Formula	Symmetry	Theory	Result	expt.
Zn2CrWO6	P21/c, monoclinic	r2SCAN+U	B/G 2.21; compressional wave velocity 6.78 km s⁻¹; transverse sound velocity 3.60 km s⁻¹; mean acoustic wave velocity 4.03 km s⁻¹; Debye temperature 554 K; minimum lattice contribution to the thermal conductivity 1.7 W/mK	-
Hf3ZrAl8	R3m, rhombohedral	r2SCAN	volume-normalized absorption cross section of a small nanosphere in water (400–700 nm) 11 μm²/μm³; volume-normalized absorption cross section of a small nanosphere in water (700–1350 nm) 3.5 μm²/μm³	-
TaFeAs	F-43m	r2SCAN shifted to the HSE06 gap	direct-transition absorption coefficient α(589 nm) 0.00 per μm; maximum theoretical PV efficiency for a 0.5-micrometer-thick absorber (direct absorption only) 6.2 %	-
SrCa7Mn5Ti3O24	Cm, monoclinic	r2SCAN+U	average net Bader charge per Sr atom 1.60 e; average net Bader charge per Ca atom 1.61 e; average net Bader charge per Mn atom 2.02 e; average net Bader charge per Ti atom 2.38 e; average net Bader charge per O atom -1.26 e	-
alpha-BaB2O4	-	r2SCAN	B-site Vzz 2.55 ×10²¹ V/m²; asymmetry parameter η of the B EFG tensor 0.64; absolute value of the nuclear quadrupole coupling constant of boron 2.50 MHz; maximum boron nuclear quadrupole resonance (NQR) frequency 1.33 MHz	-
La2CuAlSe5	Cmc21, orthorhombic	r2SCAN shifted to the HSE06 gap	zero-frequency electronic refractive index 2.83; optical permittivity ε_opt 8.00; 589 nm refractive index 3.25; Δn(λ → ∞) 0.034; optical anisotropy Δn (589 nm) 0.203; direct absorption onset at α = 1 μm⁻¹ 1.96 eV	-
Cu2MgMn4(PO4)6	P1, triclinic	r2SCAN+U	modulus of elasticity in shear 40.0 GPa; elastic modulus (E) 104 GPa; Poisson coefficient 0.31; theoretical density 3.55 g/cm^3; B 83.4 GPa; AU 1.2	-
PbAuF5	C2/c	r2SCAN+rVV10 shifted to the HSE06 gap	calculated E_onset − Eg 0.02 eV; direct absorption onset at α = 10 μm⁻¹ 6.01 eV; direct-transition absorption coefficient α(589 nm) 0.00 per μm; maximum theoretical PV efficiency for a 0.5-micrometer-thick absorber (direct absorption only) 7.7 %	-
Ta5Mo4Ir	P4/mmm, tetragonal	r2SCAN	imaginary part of the dielectric constant due to interband transitions at 0.5 eV 125; imaginary part of the dielectric constant due to interband transitions at 0.75 eV 71; imaginary part of the dielectric constant due to interband transitions at 1 eV 57; imaginary part of the dielectric constant due to interband transitions at 1.25 eV 40; imaginary part of the dielectric constant due to interband transitions at 1.5 eV 28; imaginary part of the dielectric constant due to interband transitions at 2 eV 24	-
CsAgMgS2	Cmme, orthorhombic	r2SCAN+rVV10	NN Ag–S separation 2.37 Å; NN Mg–S separation 2.46 Å; NN Cs–S separation 3.56 Å	-
Zr8Cu3Zn	P4/mmm	r2SCAN	hyperbolic spectral bandwidth Δ(ħω) 0.00 eV; absorptive part ε2 of the interband dielectric function averaged from 800 to 2500 nm 41	-
Ni4ZnSi	C2/m, monoclinic	r2SCAN	partial DOS of Ni 3d states at EF per eV and Ni atom 0.59; partial DOS of Zn 3d states at EF per eV and Zn atom 0.016; partial DOS of Si 3p states at EF per eV and Si atom 0.25	-
Rh2IrCu	P4/mmm, tetragonal	r2SCAN	imaginary part of the dielectric constant due to interband transitions at 3 eV 15; imaginary part of the dielectric constant due to interband transitions at 5 eV 5.4	-
ReIr3	P63/mmc, hexagonal	r2SCAN	N(EF) with SOC 0.88 per eV per atom	-
YAuZn4	P-6m2	r2SCAN	real dielectric function ε1(633 nm) -3.1; Im(ε) at 633 nm 17	-
CuRhTe4	P2/m, monoclinic	r2SCAN+rVV10	number of electrons in occupied 5p states per Te atom 4.2; tellurium 5p band centre (filled states only, Fermi level at zero) -3.50 eV	-
FrAlS2	C2/c, monoclinic	r2SCAN+rVV10	energy above the ground-state hull 0.0 meV per atom; theoretical density 4.18 g/cm^3; E_form (SOC) -1.532 eV per atom	-
Ti5AlPb2	I4/mcm	r2SCAN	modulus of elasticity in shear 62.8 GPa; elastic modulus (E) 157 GPa; Poisson coefficient 0.25; theoretical density 7.57 g/cm^3; B 105 GPa; AU 0.06	-
tolbachite (CuCl2)	C2/m, monoclinic	r2SCAN+rVV10	electron eff. mass (29° off the (100) normal) 3.0 mₑ; electron effective mass along b 7.3 mₑ	-
AsSe2	C2/m, monoclinic	r2SCAN+rVV10	As-site Vzz -11.7 ×10²¹ V/m²; asymmetry parameter η of the As EFG tensor 0.11; absolute value of the nuclear quadrupole coupling constant of arsenic 87.8 MHz; maximum arsenic nuclear quadrupole resonance (NQR) frequency 44.0 MHz	-
Co(IO3)2·4H2O	P21/c, monoclinic	r2SCAN+rVV10	enthalpy of formation -0.86 eV per atom	Co(IO3)2(H2O)4 (phase not stated): formation enthalpy -1682 kJ/mol (298 K)
zinc blende BeTe	-	r2SCAN	B/G 1.39; compressional wave velocity 4.82 km s⁻¹; transverse sound velocity 2.92 km s⁻¹; mean acoustic wave velocity 3.23 km s⁻¹; Debye temperature 340 K; minimum lattice contribution to the thermal conductivity 0.74 W/mK	-
Gd3Co2Ge3	Cmcm	r2SCAN	ρλ product along the least favorable axis 55.0 ×10⁻¹⁶ Ω m²; spin polarization of the current -37 %	-
SrMgAu	P-62m, hexagonal	r2SCAN	reflectivity at 450 nm 63 %; reflectivity at 550 nm 66 %; reflectivity at 633 nm 67 %; reflectivity at 650 nm 66 %	-